Simulation summary

## gamma-Ge3N4 (Fd-3m)
B3LYP results
computed energy band gap: 3.89 eV

## rock salt LiCl (Fm-3m, no. 225), biaxially strained by -1% in the (110) plane
DFT-LDA results
computed energy band gap: 6.39 eV
lab value: unstrained LiCl (NaCl structure, Fm-3m): band gap 9.4 eV

## ordered Si0.5Ge2.5N4 (I-4, no. 82)
GGA-PBE results
computed energy band gap: 1.99 eV

## 21R-SiC (R3m)
GGA-PBEsol results
computed energy band gap: 1.74 eV
lab value: band gap 2.86 eV (21R, 4.2 K, indirect, exciton gap (exciton binding energy not added))